When Mg2SiO4 (Fd-3m) (-3.6% biaxial strain in the (001) plane) is calculated with rigid-ion Morse (force field), the energy relative to the unstrained cell is 28.70 meV/atom and the mean in-plane stress, positive in tension is -14.19 GPa. When ScInS2 (P63/mmc) (-3% biaxial strain in the (0001) plane) is calculated with PET-OMAD-S (machine-learned potential), the energy relative to the unstrained cell is 12.74 meV/atom and the mean in-plane stress, positive in tension is -3.336 GPa. We ran r²SCAN on In4Al2AsSb5 (No. 156) (biaxially strained by +2% in the (0001) plane, cell otherwise fixed) and found that its energy relative to the unstrained cell is 9.054 meV/atom and its mean in-plane stress, positive in tension is 2.155 GPa. When ZnTe ((111)-plane biaxial strain: +0.75%) is calculated with PET-OMAD-S (machine-learned potential), the energy relative to the unstrained cell is 0.992 meV/atom and the mean in-plane stress, positive in tension is 0.749 GPa. When wolframite-type ScNbO4 ((001)-plane biaxial strain: +1%) is calculated with CHGNet 0.3.0 (machine-learned potential), the energy relative to the unstrained cell is 1.560 meV/atom and the mean in-plane stress, positive in tension is 2.009 GPa. We ran GAM on CuHg2GaSe4 (No. 82) (sheared by +1.5% between the [110] and [001] axes) and found that its energy relative to the unstrained cell is 0.485 meV/atom and its shear stress is 0.371 GPa. We ran PET-MAD-S 1.6 (machine-learned potential) on zinc-blende BP (No. 216) (-1.6% [001] uniaxial strain) and found that its energy relative to the unstrained cell is 2.731 meV/atom and its uniaxial stress, positive in tension is -4.680 GPa. When Fr3CsPt2H4 (No. 38) ((100)-plane biaxial strain: +1.5%) is calculated with GGA-PBEsol, the energy relative to the unstrained cell is 1.221 meV/atom and the mean in-plane stress, positive in tension is 0.500 GPa. When CdZn3SeTe3 (No. 38) ((010)-plane biaxial strain: +1%) is calculated with LDA, the energy relative to the unstrained cell is 1.674 meV/atom and the mean in-plane stress, positive in tension is 0.981 GPa. When moganite (SiO2) (No. 15) ((010)-plane biaxial strain: +1%) is calculated with SCAN+rVV10, the energy relative to the unstrained cell is 0.418 meV/atom and the mean in-plane stress, positive in tension is 0.936 GPa. We ran r²SCAN on 2H delafossite CuAlO2 ((11-20)-plane biaxial strain: -3.6%) and found that its energy relative to the unstrained cell is 43.81 meV/atom and its mean in-plane stress, positive in tension is -20.78 GPa. We ran GGA-PBEsol on Pb5SnS5Se (No. 156) (biaxially strained by +3.6% in the (0001) plane, cell otherwise fixed) and found that its energy relative to the unstrained cell is 24.89 meV/atom and its mean in-plane stress, positive in tension is 3.974 GPa.